[SevenNet-0 (machine-learned potential)] GaAl₂YN₄ in Pm, #6: formation energy from the elements = -1.08 eV per atom
[AM05] Pt₂ScYMg in I-4m2, #119 (remark: doubtful: it includes the strain energy of another functional's geometry): formation energy from the elements = -0.86 eV per atom